r2SCAN and r2SCAN+rVV10 gives Sr2ZnAsP (Cmc21) a max. polar LO freq. of 278 cm⁻¹.